When CH3CHOH adsorbed on Mo(110) precovered with 2.3 (EtCp) per nm² (1.75 nm² cell) is calculated with rev-vdW-DF2, the shortest bond from adsorbate C to surface Mo is 2.27 Å, the shortest bond from adsorbate H to surface Mo is 2.04 Å, the shortest bond from adsorbate O to surface Mo is 2.29 Å, the longest C-H bond length within the adsorbate is 1.15 Å, the C-C bond length within the adsorbate is 1.53 Å and the C-O bond length within the adsorbate is 1.50 Å.